Computed values

Task: estimate the r2SCAN+rVV10 result for nowackiite (Cu₆Zn₃As₄S₁₂).
Answer: formation energy -0.43 eV/atom

Task: estimate the r²SCAN result for AgPbZrVO₆ in R3m, rhombohedral.
Answer: magnetic moment 0.00 μB/atom

Task: estimate the r²SCAN result for K3Y2ScS6 in C2.
Answer: volume 24.9 Å³/atom

Task: estimate the r²SCAN result for TiMnCoGe in F-43m, cubic.
Answer: magnetic moment 0.00 μB/atom

Q: What does r2SCAN+U give for TiWO₅ in P4/n, tetragonal?
A: The bulk modulus is 37 GPa.

Task: estimate the HSE result for BiS2 in C2/m.
Answer: computed least direct gap 1.91 eV

Q: What does r²SCAN give for the (10-2) surface of Rb₄FeCrO₈ in P2₁/m, monoclinic?
A: The surface energy is 0.27 J/m2.

Q: What does r2SCAN+rVV10 give for RbK₂InAs₂ in Ibam, orthorhombic?
A: The computed band gap is 0.76 eV.

Q: What does HSE give for YAsO₃ in P2₁/c, monoclinic?
A: The computed band gap is 5.14 eV.

Task: estimate the r²SCAN result for K3AgMo4O12 in Im-3m (spin-orbit: if heavy).
Answer: resistivity at 300 K of a square wire 8 nm wide in r2SCAN, with any correction for spin-orbit coupling 18.4 μΩ cm

Q: What does Ziman's formula (on r2SCAN's electron-phonon coupling, with PBEsol's spin-orbit correction) give for Ba₂TaO₄ in I4/mmm, tetragonal?
A: The rise of the phonon-limited resistivity with temperature at 300 K in r2SCAN, with any correction for spin-orbit coupling is 0.424 % per K.

Q: What does r²SCAN give for TaW₂Si₆ in C222, orthorhombic?
A: The bulk modulus is 223 GPa.

Q: What does r²SCAN give for ZrB12 in Fm-3m (spin-orbit: if heavy)?
A: The logarithmic mean energy of the phonons that couple is 20.3 meV, the London penetration depth without defects in r2SCAN, with any correction for spin-orbit coupling is 39 nm, the coherence length without defects in r2SCAN, with any correction for spin-orbit coupling is 179 nm, the spread of the superconducting gap over the Fermi surface in r2SCAN, with any correction for spin-orbit coupling is 11 % and the product of λ and the phonons' mean square energy in r2SCAN, with any correction for spin-orbit coupling is 1259 meV².

Task: estimate the HSE result for LiMg₄V₃O₁₂ in I-42d, tetragonal.
Answer: formation energy -2.65 eV/atom

Task: estimate the r2SCAN+rVV10 result for RhTa₅O₁₄ in P-1, triclinic.
Answer: density 8.83 g/cm³, energy above competing phases 17 meV/atom and cohesive energy 7.22 eV/atom

Q: What does r2SCAN+rVV10 give for 2H-WTe2 in P63/mmc?
A: The density is 9.46 g/cm³ and the cohesive energy is 4.55 eV/atom.
Measurements on WTe2 (Pmn21) find a density of 9.43 g/cm³.